Calculated properties

According to optB88-vdW//r²SCAN+rVV10, MoCl5 adsorbed on a full inhibitor layer of benzoic acid (bound by PhCOOH + NH2* → C7H5O2* + NH3; 4.3 per nm²), less one molecule per cell, on a-Si3N4 surface bearing 4.3 NH2 groups and 4.3 NH groups per nm² (1.16 nm² cell) (remark: not checked against measurements; one patch of a glass that a learned potential made; the slab has a lower form) has a molecular adsorption energy (negative if bound) of -0.85 eV.
At the rev-vdW-DF2//r²SCAN+rVV10 level, MoCl5 adsorbed on a full inhibitor layer of pentanenitrile (bound by BuCN → C5H8N* + ½ H2; 2.6 per nm²), less one molecule per cell, on bare Mo(110) (1.54 nm² cell) (remark: not checked against measurements) shows a molecular adsorption energy (negative if bound) of -5.54 eV.
According to optB88-vdW//r²SCAN+rVV10, (1-ethyl-1,4-cyclohexadiene)(ethylbenzene)ruthenium adsorbed on a full inhibitor layer of (dimethylamino)trimethylsilane (bound by SiMe3(NMe2) + H* → SiC3H9* + C2H7N; 2.8 per nm²) on amorphous SiO2 surface with an OH density of 4.1 nm⁻² (1.45 nm² cell) (remark: not checked against measurements; crowded by its periodic images; one patch of a glass that a learned potential made; the slab has a lower form) has a molecular adsorption energy (negative if bound) of -0.91 eV.
According to rev-vdW-DF2//r²SCAN+rVV10, N,N-dimethylaniline adsorbed on bare W(110) (1.13 nm² cell) (remark: this method missed its lab check on desorption) has a molecular adsorption energy (negative if bound) of -3.26 eV.
At the ωB97M-V//r²SCAN+rVV10 level, Ge2H6 adsorbed on amorphous Al2O3 surface with an OH density of 7.2 nm⁻² (1.11 nm² cell) (remark: not checked against measurements; includes a surface proton's move; one patch of a glass that a learned potential made; the slab has a lower form) shows a molecular adsorption energy (negative if bound) of -0.71 eV.
At the rev-vdW-DF2//r²SCAN+rVV10 level, tricarbonyl(2,3-dimethylbutadiene)ruthenium adsorbed on a full inhibitor layer of ethanol (bound by EtOH → C2H5O* + ½ H2; 6.7 per nm²), less one molecule per cell, on pristine (100) surface of TiN (1.78 nm² cell) (remark: not checked against measurements; its electronic state is in doubt) shows a molecular adsorption energy (negative if bound) of -0.51 eV.
According to RPBE//r²SCAN+rVV10, (dimethylamino)trimethylsilane adsorbed on Ru(10-10) (clean surface) (0.92 nm² cell) (remark: not checked against measurements; its electronic state is in doubt; r2SCAN+rVV10's magnetism here may be an artefact) has a molecular adsorption energy (negative if bound) of 0.16 eV.
According to HSE06-D3(BJ)//r²SCAN+rVV10, tricarbonyl(trimethylenemethane)ruthenium adsorbed on a full inhibitor layer of (dimethylamino)trimethylsilane (bound by SiMe3(NMe2) + H* → SiC3H9* + C2H7N; 2.5 per nm²) on amorphous HfO2 surface with an OH density of 6.7 nm⁻² (1.19 nm² cell) (remark: not checked against measurements; one patch of a glass that a learned potential made) has a molecular adsorption energy (negative if bound) of -0.77 eV.
At the optB88-vdW//r²SCAN+rVV10 level, HfI4 adsorbed on a full inhibitor layer of acetic acid (bound by AcOH → C2H3O2* + ½ H2; 6.7 per nm²), less one molecule per cell, on Cu(111) (clean surface) (1.48 nm² cell) (remark: not checked against measurements) shows a molecular adsorption energy (negative if bound) of -0.84 eV.